First-principles data

Crystal & Space group & System & Method & Remark & Result \\
\hline
LaRuSn$_{3}$ (100) surface & #107 & t$_{film}$ = 4.7 Å & r²SCAN+SOC & doubtful & density of states within about 0.2 eV of the Fermi level 0.532 states/eV per atom \\
CaMg2Rh & Cmcm & neutral Rh vacancy, 32-atom cell, from the pure elements & DFT (PBEsol) & - & formation energy 1.2 eV \\
Al$_{5}$Co$_{2}$Rh$_{2}$Ru (010) surface & #8 & t$_{film}$ = 6.2 Å & GAM & - & density of states within about 0.2 eV of the Fermi level 0.676 states/eV per atom \\
Ir3Rh & P63/mmc & (0001) surface, 4.4 Å film & DFT-LDA & doubtful: it includes the strain energy of another functional's geometry & surface energy 3.2 J/m2 \\
Ge$_{7}$Sn$_{5}$ & #143 & - & HSE12 & - & density of states within about 0.4 eV of the Fermi level 0.030 states/eV per atom \\
AlGaS$_{4}$Sr & #125 & Sn dopant on an Al site (Sn$_{Al}$), substitution level 1/4 & DFT (PBEsol) & - & computed widest gap near the Fermi level 2.014 eV; computed gap between filled and empty levels 0.150 eV \\
MgZnSiO4 & Cm & - & SevenNet-0+D3(BJ) (machine-learned potential) & - & bulk modulus 107 GPa \\
In$_{5}$Ti$_{2}$ & #127 & Ag dopant on a Ti site (Ag$_{Ti}$), substitution level 1/8 & GAM & - & density of states within about 0.4 eV of the Fermi level 0.684 states/eV per atom \\
InNb$_{12}$Sb$_{3}$ & #47 & neutral interstitial C atom (C$_{i}$), 32-atom supercell, referenced to the pure elements & PET-OMAD-S (machine-learned potential) & - & formation energy 1.9 eV \\
CaZnPH & P63mc & (11-20) surface, 4.0 Å film & HSE06 hybrid DFT & - & ionization energy 5.1 eV \\
rock-salt InP & Fm-3m & Hf substituting for In, 25% Hf & r2SCAN meta-GGA & - & density of states within about 0.4 eV of the Fermi level 0.216 states/eV per atom \\
SnYbZn & #186 & - & HSE06 hybrid DFT & doubtful: it includes the strain energy of another functional's geometry & formation energy -0.5 eV/atom \\
Sc6Sn2N & Fm-3m & (111) surface, 15.4 Å film & HSE12 & - & computed band gap 0.0 eV \\
GeNiPt$_{5}$Si$_{2}$ & #5 & neutral Si antisite on the Ge site (Si$_{Ge}$), 36-atom supercell, referenced to the pure elements & r²SCAN+SOC & doubtful: it includes the strain energy of another functional's geometry & formation energy -0.9 eV \\
Hf$_{4}$Mn & #87 & - & r2SCAN meta-GGA & - & lattice constant a 7.805 Å; lattice constant c 3.231 Å; density 12.97 g/cm³; mean distance to the nearest neighbour 2.716 Å; shortest distance between two atoms 2.716 Å \\
Ac$_{2}$MgO$_{4}$ & #139 & neutral vacancy on the O sublattice (V$_{O}$) (next to 2 Mg), 35-atom supercell, referenced to the pure elements & DFT-LDA & doubtful: it includes the strain energy of another functional's geometry & formation energy 6.7 eV \\
Al$_{3}$Ni$_{7}$ (010) surface & #12 & t$_{film}$ = 5.4 Å & r²SCAN+rVV10 & - & work function 4.8 eV \\
InO$_{4}$V-V & - & Cd dopant on a vanadium site (Cd$_{V}$), substitution level 1/4 & r2SCAN meta-GGA & - & net spin moment of the cell 3 μB; largest spin moment on one atom 0.465 μB \\
Al$_{5}$Co$_{4}$V (110) surface & #123 & t$_{film}$ = 5.9 Å & r2SCAN meta-GGA & doubtful & density of states within about 0.2 eV of the Fermi level 0.389 states/eV per atom; spin polarisation near the Fermi level 10.96 %; largest spin moment on one atom 1.914 μB \\
In5AsSb4 & Cm & neutral Sb vacancy (site 2 of 2), 30-atom cell, from the pure elements & MS-B86bl & doubtful: it includes the strain energy of another functional's geometry & formation energy 2.2 eV \\
GaInSe$_{2}$ & #51 & - & HSE12s & - & computed band gap 1.6 eV \\
Ca$_{4}$Pt$_{3}$ (10$\bar{1}$1) surface & #166 & t$_{film}$ = 8.3 Å & HSE06 hybrid DFT & - & density of states within about 0.2 eV of the Fermi level 0.488 states/eV per atom \\
RuTa$_{2}$ (110) surface & #123 & t$_{film}$ = 6.7 Å & DFT (PBEsol) & doubtful & density of states within about 0.2 eV of the Fermi level 1.018 states/eV per atom \\
InLa$_{6}$Sn$_{2}$ (10$\bar{1}$0) surface & #189 & t$_{film}$ = 7.5 Å & DFT-LDA & - & work function 2.9 eV \\
Fe3CoSi4 & R3 & Au substituting for Fe, 1 in 12 & PET-OMat-S (machine-learned potential) & - & substitution energy 2.0 eV \\
AgAl$_{4}$Cu$_{2}$ & #166 & - & EAM (force field) & - & lowest optical phonon at the zone centre (negative if imaginary) 51.58 cm⁻¹ \\
Al$_{2}$SeSi (110) surface & #122 & t$_{film}$ = 10.1 Å & r²SCAN+D3(BJ) & - & ionization energy 5.3 eV \\
Sc4SnBiN2 & P-6m2 & neutral Bi-on-Sn antisite, 32-atom cell, from the pure elements & DFT (PBEsol) & - & formation energy 0.4 eV \\
Pd$_{8}$PtSn$_{2}$ (001) surface & #71 & t$_{film}$ = 17.8 Å & DFT (PBEsol) & - & density of states within about 0.2 eV of the Fermi level 0.633 states/eV per atom \\
Pd$_{5}$Sn & #155 & - & r2SCAN meta-GGA & - & density of states within about 0.4 eV of the Fermi level 0.685 states/eV per atom; shear modulus (Hill average) 44.91 GPa; Young's modulus (Hill average) 124.0 GPa; elastic constant C11 245.2 GPa; elastic constant C12 158.1 GPa; elastic constant C13 120.8 GPa \\
O$_{16}$Sn$_{3}$TiZr$_{4}$ & #25 & - & r2SCAN meta-GGA & doubtful: the cell and its end members may not have kept one structure & energy of mixing from ZrTiO4 and ZrSnO4 in the Pmma structure 1.772 meV/atom \\
PdV (001) surface & #129 & t$_{film}$ = 11.9 Å & HSE06 hybrid DFT & - & computed band gap 0.0 eV \\